First-principles data

Al2AsP (P-4m2)
functional: B3LYP
remark: doubtful: it includes the strain energy of another functional's geometry
energy of mixing from AlAs and AlP in the F-43m structure: 8.444 meV/atom